formula; space group; system; theory; remark; result
B2 uranium antimonide; -; (110) slab, 13.0 Å thin film; PBEsol; -; "density of electronic states g(E) within roughly 0.2 eV on either side of the Fermi level 2.761 states/eV per atom; electron spin polarization in an energy window around E_F 85.90 %; largest local magnetic moment (spin contribution) 2.456 μ_B"
Au3In2Sn; -; (010) film, ≈8-Å-thick layer with the outermost In substituted by Sb, indices in the ordered crystal's lattice basis; HSE06; doubtful; density of electronic states g(E) within roughly 0.2 eV on either side of the Fermi level 0.343 states/eV per atom
VPtGa; #107; (110) slab, 9.8 Å thin film; LDA; -; density of electronic states g(E) within roughly 0.2 eV on either side of the Fermi level 0.760 states/eV per atom
rutile-type molybdenum dioxide; -; (110) slab, 6.9 Å thin film; SCAN+rVV10; -; density of electronic states g(E) within roughly 0.2 eV on either side of the Fermi level 0.468 states/eV per atom
Cr3N; #182; -; r²SCAN; -; density of electronic states g(E) within roughly 0.2 eV on either side of the Fermi level 0.891 states/eV per atom
Sr2AuAl; #160; (11-20) slab, 9.0 Å thin film; r²SCAN+SOC; -; density of electronic states g(E) within roughly 0.2 eV on either side of the Fermi level 0.886 states/eV per atom
HfWTi2O8; #65; (100) slab, 9.9 Å thin film; HSE06; doubtful: the cells may differ in a second way, such as a distortion that only some of them made, so their differences needn't come from the stated change; density of electronic states g(E) within roughly 0.2 eV on either side of the Fermi level 0.203 states/eV per atom
bcc iron; -; (110) slab, 11.8 Å thin film; HSE06; -; "density of electronic states g(E) within roughly 0.2 eV on either side of the Fermi level 0.583 states/eV per atom; electron spin polarization in an energy window around E_F -64.63 %; largest local magnetic moment (spin contribution) 3.072 μ_B"